DFT results

Q: What does transition-state theory on ωB97M-V//r²SCAN+rVV10 give for trimethylgallium adsorbed on a-HfO₂ with a surface OH coverage of 6.7 per nm² (at a gas pressure of 10 Pa, in a 1.19 nm² simulation cell) (remark: not checked against measurements; one patch of a glass that a learned potential made)?
A: The log10 θeq of the intact molecule at 250 °C, neglecting reactions is -3.8.